Computed values

| Formula | Space group | Case | Method | Remark | Result |
|---|---|---|---|---|---|
| (010) ordered In₀.₅Al₀.₅N surface | Pna2₁ | 13.3 Å thick | HSEsol | - | electron affinity (EA) 3.79 eV |
| Ga2 In2 P1 Sb3 | Pmm2 | Sn on the Sb site (SnSb) (site 3 of 3), substituted fraction x = 1/12 | hybrid DFT (HSE06) | - | calculated HOMO-LUMO energy gap ΔE_HL 0.000 eV |
| Ba3Mn2CoO9 | R3m | - | vdW-DF-C09 | doubtful: the smearing may have much effect on the result | spin polarization ratio near the Fermi energy -28.46 % |
| Co1 Pd1 Ti2 | P4/mmm | - | EAM (force field) | without LO-TO splitting | top zone-centre optical mode 280 cm^-1 |
| Fe1 O6 Pb1 Sr2 | P2₁/c | neutral Fe antisite on the Pb site (FePb), 40-atom cell, chemical potentials of the pure elements | DFT (PBEsol) | not the ground state | energy of formation -1.16 eV |
| Sn7Si9 | Pmm2 | In substituting for Sn (site 6 of 7), 1 in 14 | DFT (r2SCAN) | - | a-axis length 4.140 angstrom; unit-cell parameter b 4.198 angstrom; c-axis lattice parameter 24.05 angstrom; average distance from the impurity site to the 4 nearest atoms 2.683 angstrom; relative change in volume per atom -0.011 % |
| Ba1 Ga1 Pd1 | - | (110)-oriented slab, film thickness ~10 Å, plane indexed on the ordered lattice | WC | - | calculated E_g 0.00 eV |
| Cu1 S3 Sc1 Sn1 | Cmc2₁ | - | MACE-MPA-0 (machine-learned potential) | - | Voigt–Reuss–Hill shear modulus 24.05 GPa; VRH-averaged elastic modulus E 58.30 GPa; Poisson's ratio (Voigt–Reuss–Hill average) 0.212; v_L (polycrystal) 3.915 km/s; polycrystalline transverse sound velocity 2.366 km/s; Debye temperature (elastic) 283.0 K |
| (001) Fe1 Ge2 Na1 O6 surface | C2/c | 10.5 Å thick | r2SCAN+rVV10 | not the ground state; doubtful: it includes the strain energy of another functional's geometry | surface energy γ 1.40 J m-2 |
| CuNi3Al6 | Amm2 | - | DFT (r2SCAN) | - | average distance between Cu and its 8 nearest neighbours 2.524 angstrom |
| scandium(III) selenide | R3̄c | - | DFT (PBEsol) | - | formation enthalpy -1.67 eV/atom |
| B2 Fe2 Hf1 | I4/mmm | neutral O in an interstitial position (Oᵢ), supercell of 40 atoms | DFT (PBEsol) | - | DOS near E_F (about ±0.4 eV) 0.648 states/eV per atom; spin polarization ratio near the Fermi energy 0.81 %; cell spin magnetic moment 2.412 μB; maximum spin magnetic moment on a single atom 1.333 μB |
| Cu3Au-type Ni₃In | - | Sb on the In site (SbIn), substituted fraction x = 1/8 | optB86b-vdW | doubtful: the average over energy may be far from the value at the Fermi level itself, and can even change the other way | spin polarization ratio near the Fermi energy -20.59 % |
| PtS | P42/m | Lu substituting for Pt (site 1 of 3), 1 in 16 | DFT (r2SCAN) | - | substitution energy E_sub -2.73 eV |
| Ru5Ni | R32 | (10-10) surface, 4.0 Å film | DFT (r2SCAN) | - | DOS near E_F (about ±0.2 eV) 1.381 states/eV per atom |
| copper metasilicate | Pmma | Mg on the Si site (MgSi), substituted fraction x = 1/8 | DFT (r2SCAN) | not the ground state; doubtful: it includes the strain energy of another functional's geometry | substitution energy E_sub 3.66 eV |